Calculated properties

[r2SCAN meta-GGA] Zr5SnP2 [I4/mcm]: occupation n_3p per P atom = 3.6, normalized first moment of the occupied P 3p projected density of states about E_F = -4.04 eV
[r2SCAN meta-GGA] intermetallic LaRuPd₂Al₄ [R-3m, No. 166]: average interband ε₂ between 800 and 2500 nm = 25
[r²SCAN shifted to the HSE06 gap] strontium yttrium iridium oxide SrY₂IrO₆ [P2₁/c, No. 14]: refractive index (589 nm, nearly ⊥ ab plane) = 1.99, refractive index along the b axis at 589 nm = 2.12, RI at 589 nm (vibration direction 10° from a) = 2.33
[r2SCAN meta-GGA] intermetallic YPt₂ZnGa₂ [P-3m1, No. 164]: resistivity–mean free path product along the worst axis = 16.4 ×10⁻¹⁶ Ω m²
[r2SCAN meta-GGA] barium silver chromium oxide BaAgCr₂O₈ [P-1, No. 2]: distance to the convex hull = 56 meV per atom, cohesive energy per atom = 4.75 eV atom⁻¹, density = 4.66 g/cm3
[r2SCAN meta-GGA] Co₄Y₃B₄C₃ [I4/mmm, No. 139]: incompressibility = 172 GPa
[r²SCAN+rVV10] intermetallic SrBi [P6₃/mmc, No. 194]: CIELAB lightness L* = 69, CIELAB a* (+ red, − green) = -4, b* = -5, C* = 6
[r²SCAN+rVV10] bismuth antimonide BiSb₃ [R-3m, No. 166]: occupation n_5p per Sb atom = 3.2, normalized first moment of the occupied Sb 5p projected density of states about E_F = -3.17 eV
[r2SCAN meta-GGA] intermetallic La₃IrPt [C2/m, No. 12]: C46 = 4.2 GPa
[r2SCAN meta-GGA] Ti8Al3 [C2/m]: magnetic moment = 0.0 Bohr magnetons per atom
[r²SCAN+U+rVV10] nickel iron bromide NiFe₂Br₈ [C2/m, No. 12]: conduction-band effective mass along b = 10 m0, electron effective mass along the c axis = 15 m0
[HSE06 hybrid DFT] C₂₀H₁₆N₆O₈S₂ [P-1, No. 2]: calculated energy gap = 2.2 eV
[r2SCAN meta-GGA] ZrRh4Zn2Si [P4/mmm] (remark: metallic, and in good metals electrons carry most of the heat): bulk modulus divided by modulus of rigidity = 2.55, speed of longitudinal sound waves = 5.71 km s⁻¹, sound velocity v_T (shear mode) = 2.90 km s⁻¹, average sound velocity = 3.25 km s⁻¹, Θ_D = 401 K, lower limit of lattice thermal conductivity = 1.1 W/mK
[r²SCAN+rVV10 shifted to the HSE06 gap] Na3SmSc2Te6 [C2/m]: index of refraction at 589 nm for light polarized perpendicular to the ab-plane = 2.85, refractive index along the b axis at 589 nm = 3.43, refractive index along the a axis at 589 nm = 3.44
[r²SCAN+rVV10] LaAuSbS [R-3m]: electronic density of states N(E_F) with SO coupling = 0.24 per eV per atom
[r2SCAN meta-GGA] CrFe2Zn [Cmm2]: volume = 12 Å³ per atom